{"formula": "Ag3CuAl2", "sg": "P4mm", "case": "(110) surface, 10.7 Å film", "xc": "HSE06 hybrid DFT", "work function [eV]": 4.4}
{"formula": "Cu₅Sb(010) surface", "sg": "C2/m", "case": "5.6 Å slab", "xc": "EV93", "work function [eV]": 4.0}